HfTiO4 [I41md]
functional: r2SCAN
elastic stiffness constant C11: 453 GPa
elastic stiffness constant C12: 27.2 GPa
elastic stiffness constant C13: 155 GPa
elastic stiffness constant C33: 505 GPa
elastic stiffness constant C44: 113 GPa
elastic stiffness constant C66: 39.9 GPa

Sr2B5O9Cl [Pnn2]
functional: r2SCAN
elastic stiffness constant C44: 67.5 GPa
elastic stiffness constant C55: 58.2 GPa
elastic stiffness constant C66: 23.0 GPa

La5SeS4 [Immm]
functional: r2SCAN+rVV10
elastic stiffness constant C44: 21.8 GPa
elastic stiffness constant C55: 90.7 GPa
elastic stiffness constant C66: 21.8 GPa

C₁₁H₁₃ClN₂O [P1̄]
functional: r2SCAN+rVV10
elastic stiffness constant C44: 4.5 GPa
elastic stiffness constant C55: 3.6 GPa
elastic stiffness constant C66: 1.5 GPa
elastic stiffness constant C14: -0.6 GPa
elastic stiffness constant C15: -1.1 GPa
elastic stiffness constant C16: -0.6 GPa

La₆AsP₂Te₃ [C2/m]
functional: r2SCAN+rVV10
elastic stiffness constant C44: 69.1 GPa
elastic stiffness constant C55: 32.5 GPa
elastic stiffness constant C66: 26.6 GPa
elastic stiffness constant C15: 20.0 GPa
elastic stiffness constant C25: -11.7 GPa
elastic stiffness constant C35: -9.5 GPa

YHf₃Rh₄ [R3̄m]
functional: r2SCAN
elastic stiffness constant C11: 240 GPa
elastic stiffness constant C12: 125 GPa
elastic stiffness constant C13: 94.9 GPa
elastic stiffness constant C33: 116 GPa
elastic stiffness constant C44: 50.2 GPa
elastic stiffness constant C14: 3.4 GPa

ScCo₄Ga₃ [P4/mmm]
functional: r2SCAN
elastic stiffness constant C11: 285 GPa
elastic stiffness constant C12: 47.6 GPa
elastic stiffness constant C13: 101 GPa
elastic stiffness constant C33: 274 GPa
elastic stiffness constant C44: 103 GPa
elastic stiffness constant C66: 61.2 GPa

NbGaAl₂ [I4̄m2]
functional: r2SCAN
elastic stiffness constant C11: 266 GPa
elastic stiffness constant C12: 99.6 GPa
elastic stiffness constant C13: 54.0 GPa
elastic stiffness constant C33: 287 GPa
elastic stiffness constant C44: 109 GPa
elastic stiffness constant C66: 138 GPa

Ba2RhAu [Amm2]
functional: r2SCAN
elastic stiffness constant C44: 16.6 GPa
elastic stiffness constant C55: 15.3 GPa
elastic stiffness constant C66: 14.9 GPa

Mg₂HfO₄ [C2/m]
functional: r2SCAN
elastic stiffness constant C11: 191 GPa
elastic stiffness constant C12: 83.9 GPa
elastic stiffness constant C13: 113 GPa
elastic stiffness constant C22: 273 GPa
elastic stiffness constant C23: 97.0 GPa
elastic stiffness constant C33: 260 GPa

CoGaTeO6 [P42nm]
functional: r2SCAN+U
elastic stiffness constant C11: 299 GPa
elastic stiffness constant C12: 197 GPa
elastic stiffness constant C13: 146 GPa
elastic stiffness constant C33: 511 GPa
elastic stiffness constant C44: 136 GPa
elastic stiffness constant C66: 221 GPa

β-TaON
functional: r2SCAN
elastic stiffness constant C44: 112 GPa
elastic stiffness constant C55: 120 GPa
elastic stiffness constant C66: 174 GPa
elastic stiffness constant C15: 54.9 GPa
elastic stiffness constant C25: -9.2 GPa
elastic stiffness constant C35: -30.3 GPa

Tb2Ni2Sn [Immm]
functional: r2SCAN
elastic stiffness constant C11: 148 GPa
elastic stiffness constant C12: 87.2 GPa
elastic stiffness constant C13: 89.4 GPa
elastic stiffness constant C22: 134 GPa
elastic stiffness constant C23: 65.9 GPa
elastic stiffness constant C33: 119 GPa

CuGaCOCl₄ [P1̄]
functional: r2SCAN+rVV10
elastic stiffness constant C45: 0.1 GPa
elastic stiffness constant C46: 0.8 GPa
elastic stiffness constant C56: -1.9 GPa

C₁₆H₂₄Br₂O₈ [P1̄]
functional: r2SCAN+rVV10
elastic stiffness constant C45: 1.0 GPa
elastic stiffness constant C46: -2.8 GPa
elastic stiffness constant C56: -1.7 GPa

BiB₃S₆ [P1]
functional: r2SCAN
elastic stiffness constant C44: 11.7 GPa
elastic stiffness constant C55: 46.1 GPa
elastic stiffness constant C66: 67.3 GPa
elastic stiffness constant C14: -0.5 GPa
elastic stiffness constant C15: -0.3 GPa
elastic stiffness constant C16: 1.4 GPa

SrAu [Cmcm]
functional: r2SCAN
elastic stiffness constant C11: 60.1 GPa
elastic stiffness constant C12: 27.7 GPa
elastic stiffness constant C13: 35.2 GPa
elastic stiffness constant C22: 69.4 GPa
elastic stiffness constant C23: 32.9 GPa
elastic stiffness constant C33: 66.5 GPa

Y3Pt2Ag [Cmmm]
functional: r2SCAN
elastic stiffness constant C44: 35.7 GPa
elastic stiffness constant C55: 36.8 GPa
elastic stiffness constant C66: 34.1 GPa

MgGeB₂O₆ [C2/c]
functional: r2SCAN
elastic stiffness constant C11: 383 GPa
elastic stiffness constant C12: 154 GPa
elastic stiffness constant C13: 114 GPa
elastic stiffness constant C22: 312 GPa
elastic stiffness constant C23: 119 GPa
elastic stiffness constant C33: 309 GPa

Fe₃Rh₄Zn [Pmmm]
functional: r2SCAN
elastic stiffness constant C11: 315 GPa
elastic stiffness constant C12: 158 GPa
elastic stiffness constant C13: 160 GPa
elastic stiffness constant C22: 358 GPa
elastic stiffness constant C23: 113 GPa
elastic stiffness constant C33: 358 GPa

Sr2Pt2Ag [Immm]
functional: r2SCAN
elastic stiffness constant C44: 23.3 GPa
elastic stiffness constant C55: 23.8 GPa
elastic stiffness constant C66: 40.6 GPa

C₁₀H₆N₂S₂ [C2/c]
functional: r2SCAN+rVV10
elastic stiffness constant C11: 32.3 GPa
elastic stiffness constant C12: 6.4 GPa
elastic stiffness constant C13: 14.1 GPa
elastic stiffness constant C22: 27.2 GPa
elastic stiffness constant C23: 5.4 GPa
elastic stiffness constant C33: 21.6 GPa

Sc₃HfCo₄ [Pmmm]
functional: r2SCAN
elastic stiffness constant C11: 226 GPa
elastic stiffness constant C12: 62.3 GPa
elastic stiffness constant C13: 62.6 GPa
elastic stiffness constant C22: 209 GPa
elastic stiffness constant C23: 72.6 GPa
elastic stiffness constant C33: 207 GPa

Hf₃Au₂Al₄ [C2/m]
functional: r2SCAN
elastic stiffness constant C44: 87.9 GPa
elastic stiffness constant C55: 55.8 GPa
elastic stiffness constant C66: 78.3 GPa
elastic stiffness constant C15: -13.7 GPa
elastic stiffness constant C25: 2.4 GPa
elastic stiffness constant C35: -21.7 GPa